Calculated properties

gas-phase reaction HF + Si(CH3)(OSiH3)3 → CH4 + SiF(OSiH3)3, second reactant: a molecular model of a methyl; surface modeled: a low-k organosilicate
functional: transition-state theory with Eckart tunneling on ωB97M-V//ωB97X-D3(BJ)
remark: not checked against measurements
log10 of the fraction of collisions leading to reaction at 100 °C (high-pressure limit): -24.0
log10 of the fraction of collisions leading to reaction at 200 °C (high-pressure limit): -19.9
log10 of the fraction of collisions leading to reaction at 300 °C (high-pressure limit): -17.2
log10 of the fraction of collisions leading to reaction at 400 °C (high-pressure limit): -15.3

gas-phase ligand exchange Pt(MeCp)(CH3)3 + SiH2Cl2 → Pt(MeCp)(CH3)2Cl + SiH2ClCH3
functional: transition-state theory with Eckart tunneling on ωB97M-V//ωB97X-D3(BJ)
remark: not checked against measurements; part of the path wasn't followed, so the barrier may be higher
log10 of the fraction of collisions leading to reaction at 100 °C (high-pressure limit): -28.8
log10 of the fraction of collisions leading to reaction at 200 °C (high-pressure limit): -24.0
log10 of the fraction of collisions leading to reaction at 300 °C (high-pressure limit): -21.0
log10 of the fraction of collisions leading to reaction at 400 °C (high-pressure limit): -18.8

gas-phase reaction C6H5NH2 + Si(O)(OSiH3)2 → Si(OH)(OSiH3)2(NHC6H5), second reactant: a molecular model of a silanone, which is an Si=O; surface modeled: silica
functional: transition-state theory with Eckart tunneling on ωB97M-V//ωB97X-D3(BJ)
remark: not checked against measurements; in ωB97M-V at 300 °C it's limited by collisions, so only an upper bound; overstated, as the saddle lies below the reactants
log10 of the fraction of collisions leading to reaction at 100 °C (high-pressure limit): 0.0
log10 of the fraction of collisions leading to reaction at 200 °C (high-pressure limit): 0.0
log10 of the fraction of collisions leading to reaction at 300 °C (high-pressure limit): 0.0
log10 of the fraction of collisions leading to reaction at 400 °C (high-pressure limit): -0.4

clean (100) surface of TiN, reaction [C5H9O2]* + Ru(EtCp)2 → EtCp* + [C5H9O2]Ru(EtCp)* (Ru(EtCp)2 = bis(ethylcyclopentadienyl)ruthenium) at a full inhibitor layer of pivalic acid (bound by tBuCOOH → C5H9O2* + ½ H2; 3.9 per nm²), less one molecule per cell,, lateral cell area 1.78 nm², under 10 Pa of gas
functional: transition-state theory on rev-vdW-DF2//r²SCAN+rVV10
remark: not checked against measurements; a lower path may exist; a structure isn't fully relaxed; from a constrained structure, not a true saddle; with estimated vibrations
log10 of the probability of reaction per gas-surface collision at 250 °C: -72.6

amorphous SiO2 with 4.1 OH per nm², reaction [C2H3O2]* + Mo(C6H6)2 → [C2H3O2]Mo(C6H6)* + C6H6 at a full inhibitor layer of acetic acid (bound by AcOH + OH* → C2H3O2* + H2O; 3.4 per nm²), 1.45 nm² cell, gas at 10 Pa
functional: transition-state theory on rev-vdW-DF2//r²SCAN+rVV10
remark: not checked against measurements; a structure isn't fully relaxed; from a constrained structure, not a true saddle; one patch of a glass that a learned potential made; the slab has a lower form; with estimated vibrations
log10 of the probability of reaction per gas-surface collision at 250 °C: -17.7

gas-phase ligand-exchange reaction IrF₆ + Al(CH₃)₂Cl → IrClF₅ + Al(CH₃)₂F
functional: transition-state theory with Eckart tunneling on ωB97M-V//ωB97X-D3(BJ)
remark: not checked against measurements; in ωB97M-V at 300 °C it's limited by collisions, so only an upper bound; overstated, as the saddle lies below the reactants; the pair may be trapped as a complex; strong spin-orbit coupling is left out
log10 of the fraction of collisions leading to reaction at 100 °C (high-pressure limit): 0.0
log10 of the fraction of collisions leading to reaction at 200 °C (high-pressure limit): 0.0
log10 of the fraction of collisions leading to reaction at 300 °C (high-pressure limit): 0.0
log10 of the fraction of collisions leading to reaction at 400 °C (high-pressure limit): 0.0

the gas-phase oxidative addition RhCl(PF3)2 + SiH2Cl2 → Rh(SiH2Cl)Cl2(PF3)2
functional: transition-state theory with Eckart tunneling on ωB97M-V//ωB97X-D3(BJ)
remark: this method missed its lab check on rates; overstated, as the saddle lies below the reactants; may be far slower at low pressure
log10 of the fraction of collisions leading to reaction at 100 °C (high-pressure limit): -1.6
log10 of the fraction of collisions leading to reaction at 200 °C (high-pressure limit): -2.6
log10 of the fraction of collisions leading to reaction at 300 °C (high-pressure limit): -3.3
log10 of the fraction of collisions leading to reaction at 400 °C (high-pressure limit): -3.7

bare Ru(0001), reaction HfI4 → HfI3* + I* at a full inhibitor layer of (dimethylamino)trimethylsilane (bound by SiMe3(NMe2) → SiC5H14N* + ½ H2; 1.9 per nm²), 1.57 nm² cell, gas at 10 Pa
functional: transition-state theory on r²SCAN+rVV10
remark: not checked against measurements; from a constrained structure, not a true saddle; the inhibitors move aside, over an unknown barrier; the top may be a constrained point on the way into the layer; with estimated vibrations
log10 of the probability of reaction per gas-surface collision at 250 °C: -0.7

gas-phase protolysis Co(acac)2 + HCOOH → Co(HCOO)(acac) + Hacac, Hacac: acetylacetone (enol), acac: acetylacetonate
functional: transition-state theory with Eckart tunneling on ωB97M-V//ωB97X-D3(BJ)
remark: this method missed its lab check on rates; overstated, as the saddle lies below the reactants
log10 of the fraction of collisions leading to reaction at 100 °C (high-pressure limit): -4.3
log10 of the fraction of collisions leading to reaction at 200 °C (high-pressure limit): -4.3
log10 of the fraction of collisions leading to reaction at 300 °C (high-pressure limit): -4.5
log10 of the fraction of collisions leading to reaction at 400 °C (high-pressure limit): -4.6

gas-phase reaction between WOF₄ and CH₃ yielding WOF₃ and CH₃F by abstraction
functional: transition-state theory with Eckart tunneling on ωB97M-V//ωB97X-D3(BJ)
remark: not checked against measurements; strong spin-orbit coupling is left out
log10 of the fraction of collisions leading to reaction at 100 °C (high-pressure limit): -16.3
log10 of the fraction of collisions leading to reaction at 200 °C (high-pressure limit): -13.6
log10 of the fraction of collisions leading to reaction at 300 °C (high-pressure limit): -11.8
log10 of the fraction of collisions leading to reaction at 400 °C (high-pressure limit): -10.5

a-Al₂O₃ with a surface OH coverage of 7.2 per nm², reaction O-H* + MoOF4 → O-MoOF3* + HF at a full inhibitor layer of bis(dimethylamino)dimethylsilane (bound by SiMe2(NMe2)2 + H* → SiC4H12N* + C2H7N; 1.8 per nm²), less one molecule per cell,, lateral cell area 1.11 nm², under 10 Pa of gas
functional: transition-state theory on HSE06-D3(BJ)//r²SCAN+rVV10
remark: not checked against measurements; its electronic state is in doubt; one patch of a glass that a learned potential made; the slab has a lower form; with estimated vibrations
log10 of the probability of reaction per gas-surface collision at 400 °C: 0.0

clean W(110), reaction [C5H7O2]* + Mo(C6H6)2 → [C5H7O2]Mo(C6H6)* + C6H6 at a full inhibitor layer of acetylacetone (enol) (bound by Hacac → C5H7O2* + ½ H2; 2.7 per nm²), lateral cell area 1.48 nm², under 10 Pa of gas
functional: transition-state theory on r²SCAN+rVV10
remark: not checked against measurements; a structure isn't fully relaxed; from a constrained structure, not a true saddle; with estimated vibrations
log10 of the probability of reaction per gas-surface collision at 250 °C: -19.3

oxidative addition reaction [Rh(cod)(acac)] + Si₂H₆ → [Rh(SiH₃)₂(cod)(acac)] in the gas phase, acac: acetylacetonate, cod: 1,5-cyclooctadiene
functional: transition-state theory with Eckart tunneling on ωB97M-V//ωB97X-D3(BJ)
remark: this method missed its lab check on rates; may be far slower at low pressure
log10 of the fraction of collisions leading to reaction at 100 °C (high-pressure limit): -12.3
log10 of the fraction of collisions leading to reaction at 200 °C (high-pressure limit): -11.0
log10 of the fraction of collisions leading to reaction at 300 °C (high-pressure limit): -10.1
log10 of the fraction of collisions leading to reaction at 400 °C (high-pressure limit): -9.4

gas-phase abstraction MoO2(acac)2 + H → MoO2(CH3C(O)CHC(CH2)O)(acac) + H2, acac: acetylacetonate
functional: transition-state theory with Eckart tunneling on ωB97M-V//ωB97X-D3(BJ)
remark: not checked against measurements
log10 of the fraction of collisions leading to reaction at 100 °C (high-pressure limit): -6.2
log10 of the fraction of collisions leading to reaction at 200 °C (high-pressure limit): -5.5
log10 of the fraction of collisions leading to reaction at 300 °C (high-pressure limit): -4.9
log10 of the fraction of collisions leading to reaction at 400 °C (high-pressure limit): -4.5

gas-phase reaction Ru(chd)(CO)2 + cyclo[NHSiH2NHSiH2] → RuH(cyclo[NSiH2NHSiH2])(chd)(CO)2, second reactant: a molecular model of a silazane ring of two Si; surface modeled: silicon nitride; chd: 1,3-cyclohexadiene
functional: transition-state theory with Eckart tunneling on ωB97M-V//ωB97X-D3(BJ)
remark: not checked against measurements; the pair has a much lower bound form, so the molecule may stay on the site instead; a structure keeps a stray imaginary mode
log10 of the fraction of collisions leading to reaction at 100 °C (high-pressure limit): -14.5
log10 of the fraction of collisions leading to reaction at 200 °C (high-pressure limit): -12.8
log10 of the fraction of collisions leading to reaction at 300 °C (high-pressure limit): -11.6
log10 of the fraction of collisions leading to reaction at 400 °C (high-pressure limit): -10.8

gas-phase reaction SiCl(CH3)3 + SiF(OSiH3)3 → SiF(CH3)3 + SiCl(OSiH3)3, second reactant: a molecular model of a fluoride; surface modeled: silica
functional: transition-state theory with Eckart tunneling on ωB97M-V//ωB97X-D3(BJ)
remark: not checked against measurements
log10 of the fraction of collisions leading to reaction at 100 °C (high-pressure limit): -27.1
log10 of the fraction of collisions leading to reaction at 200 °C (high-pressure limit): -22.7
log10 of the fraction of collisions leading to reaction at 300 °C (high-pressure limit): -19.8
log10 of the fraction of collisions leading to reaction at 400 °C (high-pressure limit): -17.8

gas-phase reaction Hf(CH3O)(MeCp)2(CH3) + SiH3OH → Hf(OSiH3)(MeCp)2(CH3) + CH3OH, second reactant: a molecular model of a lone silanol, in its smallest model; surface modeled: silica
functional: transition-state theory with Eckart tunneling on ωB97M-V//ωB97X-D3(BJ)
remark: not checked against measurements; overstated, as the saddle lies below the reactants
log10 of the fraction of collisions leading to reaction at 100 °C (high-pressure limit): -5.7
log10 of the fraction of collisions leading to reaction at 200 °C (high-pressure limit): -6.0
log10 of the fraction of collisions leading to reaction at 300 °C (high-pressure limit): -6.1
log10 of the fraction of collisions leading to reaction at 400 °C (high-pressure limit): -6.2

clean Co(0001), reaction Ru(EtCp)2 → C14H17Ru* + H* (by C-H scission; Ru(EtCp)2 = bis(ethylcyclopentadienyl)ruthenium) at a full inhibitor layer of bis(dimethylamino)dimethylsilane (bound by SiMe2(NMe2)2 → SiC6H17N2* + ½ H2; 0.7 per nm²), lateral cell area 1.47 nm², under 10 Pa of gas
functional: transition-state theory on rev-vdW-DF2//r²SCAN+rVV10
remark: not checked against measurements; the inhibitors move aside, over an unknown barrier; with estimated vibrations
log10 of the probability of reaction per gas-surface collision at 250 °C: 0.0

gas-phase addition MoO2(acac)2 + NH3 → MoO(acac)2(NH2)(OH), acac: acetylacetonate
functional: transition-state theory with Eckart tunneling on ωB97M-V//ωB97X-D3(BJ)
remark: not checked against measurements; may be far slower at low pressure
log10 of the fraction of collisions leading to reaction at 100 °C (high-pressure limit): -23.7
log10 of the fraction of collisions leading to reaction at 200 °C (high-pressure limit): -19.9
log10 of the fraction of collisions leading to reaction at 300 °C (high-pressure limit): -17.3
log10 of the fraction of collisions leading to reaction at 400 °C (high-pressure limit): -15.4

the gas-phase ligand exchange ReCl5 + Si2H6 → ReHCl4 + SiH3SiH2Cl
functional: transition-state theory with Eckart tunneling on ωB97M-V//ωB97X-D3(BJ)
remark: not checked against measurements; strong spin-orbit coupling is left out
log10 of the fraction of collisions leading to reaction at 100 °C (high-pressure limit): -10.5
log10 of the fraction of collisions leading to reaction at 200 °C (high-pressure limit): -9.4
log10 of the fraction of collisions leading to reaction at 300 °C (high-pressure limit): -8.6
log10 of the fraction of collisions leading to reaction at 400 °C (high-pressure limit): -8.1

the gas-phase abstraction SiH3CH3 + OH → SiH3CH2 + H2O
functional: transition-state theory with Eckart tunneling on ωB97M-V//ωB97X-D3(BJ)
log10 of the fraction of collisions leading to reaction at 100 °C (high-pressure limit): -3.3
log10 of the fraction of collisions leading to reaction at 200 °C (high-pressure limit): -3.2
log10 of the fraction of collisions leading to reaction at 300 °C (high-pressure limit): -3.0
log10 of the fraction of collisions leading to reaction at 400 °C (high-pressure limit): -2.9

gas-phase silylation Ta((CH3)3CN)(N(CH3)2)3 + SiH4 → Ta((CH3)3CN)(N(CH3)2)2(SiH3) + HN(CH3)2
functional: transition-state theory with Eckart tunneling on ωB97M-V//ωB97X-D3(BJ)
remark: not checked against measurements
log10 of the fraction of collisions leading to reaction at 100 °C (high-pressure limit): -20.8
log10 of the fraction of collisions leading to reaction at 200 °C (high-pressure limit): -17.2
log10 of the fraction of collisions leading to reaction at 300 °C (high-pressure limit): -14.7
log10 of the fraction of collisions leading to reaction at 400 °C (high-pressure limit): -13.0

clean Mo(110), reaction MoCl5 → MoCl4* + Cl*, lateral cell area 1.12 nm², under 10 Pa of gas
functional: transition-state theory on optB88-vdW//r²SCAN+rVV10
remark: r2SCAN+rVV10 missed its lab check on sticking probabilities; a lower, reacted state exists; an upper limit; no saddle was found
log10 of the probability of reaction per gas-surface collision at 250 °C: 0.0

gas-phase reaction SiCl3(CH2CH2CH3) + Si(OH)(OSiH3)3 → Si(OSiH3)3(OSiCl2(CH2CH2CH3)) + HCl, second reactant: a molecular model of a lone silanol; surface modeled: silica
functional: transition-state theory with Eckart tunneling on ωB97M-V//ωB97X-D3(BJ)
remark: not checked against measurements; part of the path wasn't followed, so the barrier may be higher
log10 of the fraction of collisions leading to reaction at 100 °C (high-pressure limit): -15.7
log10 of the fraction of collisions leading to reaction at 200 °C (high-pressure limit): -14.2
log10 of the fraction of collisions leading to reaction at 300 °C (high-pressure limit): -13.2
log10 of the fraction of collisions leading to reaction at 400 °C (high-pressure limit): -12.4